formula & case & theory & remark & result \\
\hline
a-InGaZnO$_{4}$ cooled at a rate of 270 × 10¹² K/s & In atom (bonded to 5 O; 2.75 Å from the defect) at an O vacancy holding one H (charge +1; as H on metal; the missing O was bonded to 2 In and 2 Ga; nearest metals Ga at 1.9 Å, In at 2.2 Å, Ga at 2.6 Å, In at 2.8 Å and In at 3.5 Å) & LAK on r2SCAN geometries & such values missed their lab check, which had only other elements; a learned potential made the glass & C_Q(¹¹⁵In) 241 MHz \\
a-InGaZnO (In:Ga:Zn = 3:1:2) & In atom (bonded to 5 O at 2.08 to 2.16 Å), no defects, quench #1 & r2SCAN with semicore states & such values missed their lab check, which had only other elements; a learned potential made the glass & C_Q(¹¹⁵In) -253 MHz \\
amorphous In-Zn-O with In:Zn = 1:1 & In atom (bonded to 5 O; 3.98 Å from the defect) at interstitial H (charge -1; as H on metal; nearest metals In at 1.8 Å, Zn at 2.3 Å, Zn at 2.7 Å, Zn at 2.9 Å and Zn at 3.0 Å) & LAK on r2SCAN geometries & such values missed their lab check, which had only other elements; a learned potential made the glass; usually not the lowest form at this charge; includes a lasting rearrangement of the glass & C_Q(¹¹⁵In) 201 MHz \\
amorphous In-Ga oxide (In:Ga = 1:1) & In atom (bonded to 4 O; 3.46 Å from the defect) at an O vacancy holding one H (charge +1; as H on metal; the missing O was bonded to 3 In; nearest metals In at 2.0 Å, In at 2.1 Å, In at 2.5 Å, Ga at 3.2 Å and In at 3.5 Å) & HSE06 on r2SCAN geometries & such values missed their lab check, which had only other elements; a learned potential made the glass & C_Q(¹¹⁵In) 317 MHz \\
amorphous In2O3 & In atom (bonded to 5 O at 2.08 to 2.23 Å), defect-free, quenched sample 3 & r2SCAN with semicore states & such values missed their lab check, which had only other elements; a learned potential made the glass & C_Q(¹¹⁵In) -161 MHz \\
a-InGaZnO (In:Ga:Zn = 2:2:1) & In atom (with a share of the trapped electrons; neighbours O at 2.08, 2.28, 2.32 and 2.46 Å; nearest metal Zn at 2.61 Å; 3.8 Å from the defect) at interstitial H (charge -1; as a hydroxyl; nearest metals Zn at 2.4 Å, In at 2.7 Å, In at 2.8 Å, Ga at 2.9 Å and In at 3.1 Å) & r2SCAN meta-GGA & such values missed their lab check, which had only other elements; a learned potential made the glass; metals trap two of the electrons, and in HSE06 such forms are almost never as stable as charge +1 & C_Q(¹¹⁵In) -332 MHz; electric-field-gradient (EFG) asymmetry η 0.54 \\
amorphous In-Ga-O with In:Ga = 3:1 & In atom (bonded to 5 O at 2.05 to 2.20 Å), no defects, quench #3 & HSE06 on r2SCAN geometries & such values missed their lab check, which had only other elements; a learned potential made the glass & C_Q(¹¹⁵In) -269 MHz \\
a-InGaZnO (In:Ga:Zn = 10:1:1) & In atom (bonded to 4 O at 2.01 to 2.10 Å), no defects, quench #4 & LAK on r2SCAN geometries & such values missed their lab check, which had only other elements; a learned potential made the glass & C_Q(¹¹⁵In) 329 MHz \\
a-InGaZnO (In:Ga:Zn = 2:1:1) & In atom (with a share of the trapped electrons; neighbours O at 2.15, 2.19, 2.23, 2.36 and 2.64 Å; nearest metal In at 3.07 Å; 3.87 Å from the defect) at interstitial H (charge -1; as a hydroxyl; nearest metals Ga at 2.5 Å, Ga at 2.6 Å, In at 2.8 Å, Ga at 3.1 Å and Ga at 3.1 Å) & LAK on r2SCAN geometries & such values missed their lab check, which had only other elements; a learned potential made the glass; it may ionize in a larger cell; metals trap two of the electrons, and in HSE06 such forms are almost never as stable as charge +1; includes a lasting rearrangement of the glass; the sign means little, as η is near 1 & C_Q(¹¹⁵In) -217 MHz; electric-field-gradient (EFG) asymmetry η 0.98 \\
a-InGaZnO (In:Ga:Zn = 3:1:1) & In atom (bonded to 6 O at 2.11 to 2.24 Å), no defects, quench #1 & r2SCAN meta-GGA & such values missed their lab check, which had only other elements; a learned potential made the glass & C_Q(¹¹⁵In) 117 MHz; electric-field-gradient (EFG) asymmetry η 0.49 \\
a-InGaZnO (In:Ga:Zn = 2:1:2) & In atom (bonded to 5 O at 2.08 to 2.22 Å), no defects, quench #1 & r2SCAN meta-GGA & such values missed their lab check, which had only other elements; a learned potential made the glass & C_Q(¹¹⁵In) 352 MHz; electric-field-gradient (EFG) asymmetry η 0.59 \\
a-InGaZnO (In:Ga:Zn = 4:2:3) & In atom (bonded to 6 O at 2.12 to 2.39 Å), no defects, quench #4 & r2SCAN meta-GGA & such values missed their lab check, which had only other elements; a learned potential made the glass & C_Q(¹¹⁵In) -181 MHz; electric-field-gradient (EFG) asymmetry η 0.56 \\
amorphous In-Ga-O with In:Ga = 2:1 & In atom (bonded to 5 O; 3.37 Å from the defect) at interstitial H (charge -1; as H on metal; nearest metals Ga at 1.5 Å, Ga at 2.6 Å, Ga at 2.9 Å, In at 2.9 Å and In at 3.3 Å) & r2SCAN meta-GGA & such values missed their lab check, which had only other elements; a learned potential made the glass; usually not the lowest form at this charge; includes a lasting rearrangement of the glass; the sign means little, as η is near 1 & C_Q(¹¹⁵In) -138 MHz; electric-field-gradient (EFG) asymmetry η 0.93 \\
amorphous In-Ga-Zn oxide (In:Ga:Zn = 4:1:1) & In atom (bonded to 6 O; 3.42 Å from the defect) at interstitial H (charge -1; as H on metal; nearest metals In at 1.7 Å, In at 2.1 Å, In at 3.1 Å, Ga at 3.2 Å and Ga at 3.4 Å) & r2SCAN meta-GGA & such values missed their lab check, which had only other elements; a learned potential made the glass; usually not the lowest form at this charge & C_Q(¹¹⁵In) -108 MHz; electric-field-gradient (EFG) asymmetry η 0.88 \\
a-InGaZnO (In:Ga:Zn = 1:2:1) & In atom (bonded to 5 O; 3.52 Å from the defect) at interstitial H (charge -1; as a hydroxyl; nearest metals Ga at 2.5 Å, Ga at 2.6 Å, Zn at 2.6 Å, In at 2.8 Å and Ga at 2.8 Å) & LAK on r2SCAN geometries & such values missed their lab check, which had only other elements; a learned potential made the glass; it may ionize in a larger cell; metals trap two of the electrons, and in HSE06 such forms are almost never as stable as charge +1 & C_Q(¹¹⁵In) 267 MHz \\
amorphous In-Zn-O with In:Zn = 1:5 & In atom (bonded to 5 O; 3.93 Å from the defect) at an O vacancy holding one H (charge -1; as H on metal; the missing O was bonded to 1 In and 3 Zn; nearest metals Zn at 1.8 Å, Zn at 2.2 Å, In at 2.3 Å, Zn at 2.5 Å and Zn at 3.1 Å) & r2SCAN meta-GGA & such values missed their lab check, which had only other elements; a learned potential made the glass; it may ionize in a larger cell; metals trap two of the electrons, and in HSE06 such forms are almost never as stable as charge +1 & C_Q(¹¹⁵In) 225 MHz; electric-field-gradient (EFG) asymmetry η 0.75 \\
a-InGaZnO (In:Ga:Zn = 5:1:6) & In atom (bonded to 5 O; 2.16 Å from the defect) at an O vacancy holding one H (charge -1; as H on metal; the missing O was bonded to 3 In; nearest metals In at 1.9 Å, In at 2.2 Å, In at 2.4 Å, In at 2.5 Å and Ga at 3.6 Å) & HSE06 on r2SCAN geometries & such values missed their lab check, which had only other elements; a learned potential made the glass; it may ionize in a larger cell; metals trap two of the electrons, and in HSE06 such forms are almost never as stable as charge +1; includes a lasting rearrangement of the glass & C_Q(¹¹⁵In) -215 MHz \\
amorphous In-Zn oxide (In:Zn = 1:3) & In atom (bonded to 6 O; 2.72 Å from the defect) at interstitial H (charge -1; as a hydroxyl; nearest metals Zn at 2.3 Å, Zn at 2.5 Å, Zn at 2.6 Å, In at 2.7 Å and Zn at 3.0 Å) & r2SCAN meta-GGA & such values missed their lab check, which had only other elements; a learned potential made the glass; it may ionize in a larger cell; metals trap two of the electrons, and in HSE06 such forms are almost never as stable as charge +1 & C_Q(¹¹⁵In) 134 MHz; electric-field-gradient (EFG) asymmetry η 0.35 \\
amorphous In-Ga-Zn oxide (In:Ga:Zn = 3:2:1) & In atom (bonded to 5 O; 3.74 Å from the defect) at an O vacancy (charge +2; the missing O was bonded to 2 In and 1 Ga; nearest metals In at 2.0 Å, In at 2.4 Å, Ga at 2.6 Å, Ga at 3.0 Å and Ga at 3.4 Å) & LAK on r2SCAN geometries & such values missed their lab check, which had only other elements; a learned potential made the glass; the sign means little, as η is near 1 & C_Q(¹¹⁵In) -149 MHz \\